Calculated properties

Formula  System  Functional  Remark  Quadrupole coupling C_Q of ⁶⁷Zn [MHz]  Field-gradient asymmetry η
amorphous InGaZnO4 (cooled at 3 K/ps)  Zn atom (bonded to 4 O; 1.78 Å from the defect) at an O vacancy (charge 0; the missing O was bonded to 1 In, 1 Ga and 1 Zn; nearest metals Ga at 1.5 Å, Zn at 1.8 Å, In at 1.8 Å, In at 3.4 Å and Zn at 3.4 Å)  r²SCAN  such values missed their lab check; a learned potential made the glass  -13.3  0.42